Calculated properties

ωB97M-V//ωB97X-D3(BJ) gives the gas-phase abstraction Rh(EtCp)(CO)2 + OH → Rh(cyclo[C(CH2CH2)CHCHCHCH])(CO)2 + H2O (remark: this method missed its lab check on activation energies) an activation enthalpy at 298 K (from separated reactants, doublet path) of -7.0 kJ/mol.
optB88-vdW//rev-vdW-DF2 gives the reaction Si3H8* → SiH3SiHSiH3* + H* on Si-terminated Mo3Si(110) precovered with 8.9 Cl per nm² (1.35 nm² cell) (remark: the same calculation in rev-vdW-DF2 missed its lab check on clean surfaces' barriers; the layer rearranges into a higher form than its reference, and a lower one may exist; the saddle has no imaginary mode on a rigid slab; the barrier may be too low, as DFT didn't follow the whole path; the saddle is mainly another motion than the bond's breaking) a reverse activation barrier from the separately adsorbed products of 1.87 eV.